Calculated properties

crystal; space group; case; functional; remark; result
Ca-Pd-Ag compound Ca3Pd2Ag; P4/mmm; neutral V_{Ag} defect, 24-atom cell, chemical potentials of the pure elements; DFT (LDA); doubtful: it includes the strain energy of another functional's geometry; formation enthalpy 0.91 eV
(1 0 0)-oriented HfGeO4 surface; P-421m; film thickness 6.9 Å; rSCAN; -; ionization potential (IP) 8.00 eV
scandium rhodium silicide (ScRhSi3); Cmmm; -; DFT-r2SCAN; -; DOS within ~0.4 eV of EF 0.404 states/eV per atom
Ti-Pd-Zn compound TiPd2Zn; I4/mmm; -; DFT-HSE06; -; formation energy per atom -0.74 eV/atom
barium silver silicide (Ba2AgSi); R3m; (11-20) surface plane, film thickness 9.1 Å; LDA (VWN); -; DOS within ~0.2 eV of EF 0.785 states/eV per atom
yttrium rhodium tin phosphide (YRh5SnP2); P4/mmm; neutral N_{i} defect, 36-atom cell, chemical potentials of the pure elements; r2SCAN+rVV10; doubtful: it includes the strain energy of another functional's geometry; formation enthalpy 0.35 eV
CaY3; P63/mmc; Hf substituting for Ca, 1 in 6; DFT-HSE06; -; DOS within ~0.4 eV of EF 1.401 states/eV per atom
Sc-Hf-Cu compound Sc2HfCu; P4/mmm; (1 1 0) surface plane, film thickness 8.9 Å; TASK; -; vacuum work function 2.67 eV
scandium zirconium selenide (ScZr4Se8); R-3m; neutral Zr_{Se} defect (4-fold site), 26 atoms per supercell; r2SCAN+D3(BJ); -; DOS within ~0.4 eV of EF 0.460 states/eV per atom
Au-Ag-In compound Au6Ag2In; C2/m; (0 1 0) surface plane, film thickness 4.2 Å; DFT-HSE06; -; calculated bandgap energy 0.00 eV
Zr2IrCo3; R-3m; Cu substituting for Ir, 1 in 4; DFT-r2SCAN; doubtful: the cells may be in different spin or electronic states, so their differences needn't come from the stated change; mean distance between the dopant and its 6 nearest neighbours 2.546 Å
Pt4SSe3Te4; Pm; neutral Pt_{Te} defect (site 3 of 4), 24 atoms per supercell; r2SCAN+rVV10; -; DOS within ~0.4 eV of EF 0.266 states/eV per atom
RhTeS2; R-3m; (11-20) surface, 5.3 Å film; DFT-PBEsol; -; surface energy σ 0.76 J/m²
Fe-Ir-Pt compound Fe2Ir4Pt3; C2/m; -; TM; not the ground state; "DOS within ~0.4 eV of EF 1.032 states/eV per atom; spin polarization P close to the Fermi level 4.42 %; max. atomic spin moment ms 2.815 Bohr magnetons"
ZnSnSiO5; C2/c; -; DFT-r2SCAN; -; average electron effective mass 0.35 mₑ
cadmium aluminum bismuth oxide (Cd2AlBiO6); R3; In_{Cd} defect (site 2 of 2), 1 out of 8; PET-OMat-S (machine-learned potential); -; substitution energy -1.24 eV